Computed values

formula	space group	case	functional	remark	hole eff. mass (directional harmonic avg.) [mₑ]
SnHfGeSiO8	Cmmm	2/2 SL	r2SCAN meta-GGA	-	1.548
Sn2Ge2SSe3	Pm	4 + 4 superlattice	rev-vdW-DF2	-	0.242
PbCaCl4	R-3m	1/1 SL	DFT (PBEsol)	doubtful	0.949
thorium nitride bromide	P4/nmm	-	optB88-vdW	doubtful	1.060
Al2PAs	P-4m2	-	DFT (PBEsol)	-	0.283
Pb2SiGeC4	P3m1	1/1 SL	PBE+D3(BJ)	-	0.146
SnHfPbBaO6	P4mm	1/1 SL	SCAN	doubtful	1.726
HgCdS2	Pmn2_1	-	DFT (PBEsol)	doubtful: the gap is so narrow that the bands may be inverted	0.091